Calculations on glassy Al₀.₇₂Sr₀.₁₇Si₀.₁₁O₁.₃₆₂N₀.₀₇₂ with r²SCAN with HSE06's shift (remark: a learned potential made the glass) yield a computed E_g (Tauc) of 5.27 eV and an index of refraction at 633 nm of 1.671. With r²SCAN with HSE06's shift, we obtain for glassy 66.7SiO₂-18B₂O₃-15.3Na₂O (mol%) (remark: a learned potential made the glass) a computed E_g (Tauc) of 6.52 eV and an index of refraction at 633 nm of 1.478. With r²SCAN with HSE06's shift, we obtain for glassy 50.5La₂O₃-29.7Al₂O₃-19.8ZrO₂ (mol%) (remark: a learned potential made the glass) a computed E_g (Tauc) of 5.42 eV and an index of refraction at 633 nm of 1.961. With r²SCAN with HSE06's shift, we obtain for glassy Hf₀.₅₂La₀.₂₅Si₀.₂₃O₀.₈₂₃N₀.₇₀₁ (remark: a learned potential made the glass) a computed E_g (Tauc) of 3.73 eV and an index of refraction at 633 nm of 2.236. Calculations on glassy Sn₁₄As₅Se₇₂Te₉ with r²SCAN with HSE06's shift (remark: a learned potential made the glass; this method failed a lab check: Tauc gap, between like materials) yield a computed E_g (Tauc) of 1.19 eV. With r²SCAN with HSE06's shift, we obtain for glassy Ge₁₆As₉Si₉Te₆₆ (remark: a learned potential made the glass; this method failed a lab check: Tauc gap, between like materials) a computed E_g (Tauc) of 0.714 eV. Calculations on glassy Sb₁₉As₉Te₆₅Se₇ with r²SCAN with HSE06's shift (remark: a learned potential made the glass; this method failed a lab check: Tauc gap, between like materials) yield a computed E_g (Tauc) of 0.632 eV. Calculations on glassy 32.8La₂O₃-27.7Al₂O₃-31.9TiO₂-7.6Y₂O₃ (mol%) with r²SCAN with HSE06's shift (remark: a learned potential made the glass) yield a computed E_g (Tauc) of 4.74 eV and an index of refraction at 633 nm of 1.983. Calculations on amorphous Si66Na34 oxide with r²SCAN with HSE06's shift (remark: a learned potential made the glass) yield a computed E_g (Tauc) of 5.86 eV and an index of refraction at 633 nm of 1.487. With r²SCAN with HSE06's shift, we obtain for glassy 54.9SiO₂-24.9ZrO₂-16.6CaO-3.6B₂O₃ (mol%) (remark: a learned potential made the glass) a computed E_g (Tauc) of 5.80 eV and an index of refraction at 633 nm of 1.686. With r²SCAN with HSE06's shift, we obtain for glassy As₂₉Si₂₂Ge₁₉Se₃₀ (remark: a learned potential made the glass; this method failed a lab check: Tauc gap, between like materials) a computed E_g (Tauc) of 0.948 eV. With r²SCAN with HSE06's shift, we obtain for glassy 68.1In₂O₃-21.8WO₃-10.1ZnO (mol%) (remark: a learned potential made the glass) a computed E_g (Tauc) of 2.89 eV and an index of refraction at 633 nm of 2.126.